Computed values

orthorhombic YIrGe (space group Pnma) was studied in DFT-r2SCAN, where its distance between the nearest iridium and germanium atoms equals 2.54 angstrom and its distance between the nearest yttrium and germanium atoms equals 2.96 angstrom.
hexagonal ordered ZrBr<sub>1.5</sub>Cl<sub>1.5</sub> (space group P-62m) was studied in r2SCAN+rVV10, where its distance between the nearest zirconium and chlorine atoms equals 2.53 angstrom and its distance between the nearest zirconium and bromine atoms equals 2.71 angstrom.
Within DFT-r2SCAN, trigonal CaAcReO<sub>6</sub> (space group P312) is found to have a distance between the nearest rhenium and oxygen atoms of 1.88 angstrom, a distance between the nearest calcium and oxygen atoms of 2.28 angstrom and a distance between the nearest actinium and oxygen atoms of 2.53 angstrom.
Within r2SCAN+U, Li4PbFeO6 (space group C2) is found to have a distance between the nearest iron and oxygen atoms of 1.85 angstrom, a distance between the nearest lithium and oxygen atoms of 2.00 angstrom and a distance between the nearest lead and oxygen atoms of 2.12 angstrom.
Within DFT-r2SCAN, tetragonal Y<sub>4</sub>CoIn<sub>3</sub> (space group P4/mmm) is found to have a distance between the nearest yttrium and cobalt atoms of 2.97 angstrom and a distance between the nearest yttrium and indium atoms of 3.27 angstrom.
Within DFT-r2SCAN, rhombohedral BaAu<sub>6</sub>Sn<sub>8</sub> (space group R-3) is found to have a distance between the nearest gold and tin atoms of 2.72 angstrom and a distance between the nearest barium and gold atoms of 3.39 angstrom.
orthorhombic Ho<sub>5</sub>Pt<sub>4</sub> (space group Pnma) was studied in DFT-r2SCAN, where its closest Pt–Pt contact distance equals 2.77 angstrom and its distance between the nearest holmium and platinum atoms equals 2.79 angstrom.
Ba2AgCuSe2F2 (space group P-4m2) was studied in DFT-r2SCAN, where its distance between the nearest barium and fluorine atoms equals 2.64 angstrom, its distance between the nearest silver and selenium atoms equals 2.66 angstrom and its distance between the nearest copper and selenium atoms equals 2.66 angstrom.
tetragonal YAgGa<sub>3</sub> (space group I-4m2) was studied in DFT-r2SCAN, where its closest Ga–Ga contact distance equals 2.40 angstrom, its distance between the nearest silver and gallium atoms equals 2.59 angstrom and its distance between the nearest yttrium and gallium atoms equals 3.18 angstrom.
Ni2Rh4Sn2B (space group I4/mmm) was studied in DFT-r2SCAN, where its distance between the nearest nickel and boron atoms equals 1.97 angstrom, its distance between the nearest rhodium and boron atoms equals 2.04 angstrom and its distance between the nearest rhodium and tin atoms equals 2.76 angstrom.
Within DFT-r2SCAN, monoclinic SrNi<sub>3</sub>Cu<sub>9</sub> (space group C2/m) is found to have a distance between the nearest nickel and copper atoms of 2.38 angstrom, a closest Ni–Ni contact distance of 2.38 angstrom, a closest Cu–Cu contact distance of 2.42 angstrom and a distance between the nearest strontium and copper atoms of 3.00 angstrom.
Within DFT-r2SCAN, tetragonal Mg<sub>2</sub>NiSn<sub>2</sub> (space group I4<sub>1</sub>/amd) is found to have a distance between the nearest nickel and tin atoms of 2.53 angstrom and a distance between the nearest magnesium and nickel atoms of 2.73 angstrom.